DFT (LDA) run on hafnium nitride [P6₃/mmc] (remark: doubtful: it includes the strain energy of another functional's geometry) finished: formation energy from the elements = -2.1 eV atom⁻¹; vs observed: HfN (NaCl type, Fm-3m): formation enthalpy = -369.4 kJ/mol
r2SCAN+rVV10 run on ZrMoTi2Si4 [Pmm2] (remark: doubtful: it includes the strain energy of another functional's geometry) finished: formation energy from the elements = -0.4 eV atom⁻¹
SCAN run on GePb₅ [P3m1] (remark: doubtful: it includes the strain energy of another functional's geometry) finished: formation energy from the elements = 0.1 eV atom⁻¹
r2SCAN+D3(BJ)-ATM run on Ti2Nb3N5 [R-3m] (remark: doubtful: it includes the strain energy of another functional's geometry) finished: formation energy from the elements = -1.5 eV atom⁻¹
DFT-PBE run on MgZnW₂O₈ [P2] finished: formation energy from the elements = -2.2 eV atom⁻¹
DFT-PBEsol run on TiMo [R-3m] finished: formation energy from the elements = 0.2 eV atom⁻¹
SevenNet-l3i5 (machine-learned potential) run on Zr₃Ge₃N₈ [R3] (remark: doubtful: it relaxed to a cell whose proportions differ from the given one's by over 8%) finished: formation energy from the elements = -0.6 eV atom⁻¹
DFT-PBE run on Ag₂Au₂OSe [Amm2] finished: formation energy from the elements = 0.0 eV atom⁻¹
DFT-r2SCAN run on MoPtSeTe3 [P3m1] (remark: doubtful: it includes the strain energy of another functional's geometry) finished: formation energy from the elements = -0.1 eV atom⁻¹
DFT-PBEsol run on In₄NPAs₂ [P4̄2m] finished: formation energy from the elements = 0.0 eV atom⁻¹
DFT-PBEsol run on Lu₂SbBi [R3̄m] finished: formation energy from the elements = -0.9 eV atom⁻¹
WC run on CdIn₂Ge₂ [I4₁/amd] (remark: doubtful: it includes the strain energy of another functional's geometry) finished: formation energy from the elements = 0.2 eV atom⁻¹
DFT (LDA) run on HfTiGe₂ [Pmma] finished: formation energy from the elements = -0.5 eV atom⁻¹
DFT-PBEsol run on Sn₆O [P3̄1c] (remark: doubtful: it includes the strain energy of another functional's geometry) finished: formation energy from the elements = -0.2 eV atom⁻¹
DFT-r2SCAN run on La₂Co₃AuSi₄ [P4̄m2] (remark: doubtful) finished: formation energy from the elements = -0.6 eV atom⁻¹
DFT-PBEsol run on Cr₂NiZn [P4/mmm] (remark: not the ground state) finished: formation energy from the elements = 0.4 eV atom⁻¹
DFT (LDA) run on NiCo₂Ge₂ [P3m1] finished: formation energy from the elements = -0.3 eV atom⁻¹
DFT-PBE run on Pb₂HfSnO₆ [P4/mmm] finished: formation energy from the elements = -2.0 eV atom⁻¹
DFT-r2SCAN run on Pb₃Si₅ [C222] finished: formation energy from the elements = 0.4 eV atom⁻¹
PET-OMAD-S+D3(BJ) (machine-learned potential) run on InGa₄Sb₅ [I4̄m2] finished: formation energy from the elements = 0.0 eV atom⁻¹
MS2 run on MoHfCN [I4̄m2] (remark: doubtful: it includes the strain energy of another functional's geometry) finished: formation energy from the elements = -0.7 eV atom⁻¹
optB88-vdW run on B2 CdAg finished: formation energy from the elements = -0.1 eV atom⁻¹; vs observed: formation enthalpy = -10.9 kJ/mol (298 K)
PBE+D3(BJ) run on ZrSn₃S₄Se₄ [P3m1] finished: formation energy from the elements = -0.7 eV atom⁻¹
SevenNet-l3i5 (machine-learned potential) run on CsCl-type TaMo finished: formation energy from the elements = -0.2 eV atom⁻¹